amorphous In-Ga-Zn oxide (In:Ga:Zn = 1:3:6), Zn atom (bonded to 4 O; 3.67 Å from the defect) at an O vacancy holding two H (charge +2; as one H on metal and a hydroxyl; the missing O was bonded to 1 Ga and 3 Zn; nearest metals Ga at 1.8 Å, Zn at 2.1 Å, Zn at 2.3 Å, Zn at 2.8 Å and Zn at 3.3 Å)
functional: LAK on r2SCAN geometries
remark: such values missed their lab check; a learned potential made the glass; the structure isn't a minimum in HSE06
⁶⁷Zn C_Q: 17.4 MHz

low-density a-InGaZnO₄ (ρ = 4.75 g/cm³), Zn atom (bonded to 4 O; 2.96 Å from the defect) at an O vacancy holding one H (charge -1; as H on metal; the missing O was bonded to 2 In and 1 Ga; nearest metals Ga at 1.7 Å, In at 2.6 Å, Ga at 3.2 Å, Zn at 3.3 Å and In at 3.5 Å)
functional: LAK on r2SCAN geometries
remark: such values missed their lab check; a learned potential made the glass; it may ionize in a larger cell; metals trap two of the electrons, and in HSE06 such forms are almost never as stable as charge +1
⁶⁷Zn C_Q: 15.8 MHz

amorphous In-Zn mixed oxide with a molar In-to-Zn ratio of 1:3, Zn atom (bonded to 4 O at 1.93 to 2.02 Å) (the lower in coupling of 2 such), quenched structure 1, no defects
functional: HSE06 on r2SCAN geometries
remark: such values missed their lab check; a learned potential made the glass
⁶⁷Zn C_Q: -11.0 MHz

amorphous Ga-Zn mixed oxide with a molar Ga-to-Zn ratio of 1:1, Zn atom (bonded to 4 O; 3.12 Å from the defect) at an O vacancy holding two H (charge 0; as two H on metals; the missing O was bonded to 2 Ga and 1 Zn; nearest metals Ga at 1.8 Å, Zn at 1.9 Å, Ga at 2.2 Å, Zn at 3.2 Å and Ga at 3.2 Å)
functional: LAK on r2SCAN geometries
remark: such values missed their lab check; a learned potential made the glass; the sign means little, as η is near 1
⁶⁷Zn C_Q: 22.6 MHz

In-Ga-Zn oxide (amorphous, 1:1:4 metal atomic ratio), Zn atom (bonded to 5 O; 3.52 Å from the defect) at interstitial H (charge -1; as H on metal; nearest metals Ga at 1.5 Å, Ga at 2.3 Å, Zn at 2.5 Å, Zn at 3.0 Å and Ga at 3.1 Å)
functional: DFT-r2SCAN
remark: such values missed their lab check; a learned potential made the glass; usually not the lowest form at this charge
⁶⁷Zn C_Q: 26.6 MHz
electric field gradient asymmetry parameter: 0.89

amorphous In-Zn oxide (In:Zn = 1:1), Zn atom (bonded to 4 O; 3.41 Å from the defect) at an O vacancy (charge +2; the missing O was bonded to 3 In and 1 Zn; nearest metals Zn at 2.1 Å, In at 2.2 Å, In at 2.5 Å, In at 2.7 Å and Zn at 3.4 Å)
functional: HSE06 on r2SCAN geometries
remark: such values missed their lab check; a learned potential made the glass
⁶⁷Zn C_Q: 15.2 MHz

amorphous In-Ga-Zn oxide (In:Ga:Zn = 2:1:2), Zn atom (bonded to 4 O; 3.58 Å from the defect) at an O vacancy holding one H (charge +1; as H on metal; the missing O was bonded to 3 In and 1 Zn; nearest metals Zn at 1.8 Å, In at 2.2 Å, In at 2.4 Å, In at 2.6 Å and In at 3.2 Å)
functional: LAK on r2SCAN geometries
remark: such values missed their lab check; a learned potential made the glass
⁶⁷Zn C_Q: -26.8 MHz

In-Ga-Zn oxide (amorphous, 1:1:2 metal atomic ratio), Zn atom (bonded to 5 O; 3.37 Å from the defect) at interstitial H (charge -1; as H on metal; nearest metals Zn at 1.7 Å, In at 2.1 Å, Zn at 2.3 Å, Ga at 2.6 Å and In at 3.2 Å)
functional: DFT-r2SCAN
remark: such values missed their lab check; a learned potential made the glass; usually not the lowest form at this charge
⁶⁷Zn C_Q: -21.8 MHz
electric field gradient asymmetry parameter: 0.18